First-principles data

Within r2SCAN+rVV10, a vacancy of Pt beside an adatom of H in free-standing monolayer 1T-PtSe2 (remark: depends on the cell's size; the same atoms are lower as another defect; not checked against measurements) is found to have an association energy for neutral pair from neutral constituents (positive = bound) of 1.21 eV. (Fe_MoV_Se) pair in suspended monolayer 2H-MoSe2 was studied in r2SCAN+rVV10 (remark: not checked against measurements), where its association energy for neutral pair from neutral constituents (positive = bound) equals 1.12 eV. Within r2SCAN+rVV10, Te on Se's site beside a vacancy of Se in the same plane in free-standing monolayer 2H-WSe2 (remark: not checked against measurements) is found to have an association energy for neutral pair from neutral constituents (positive = bound) of 0.04 eV.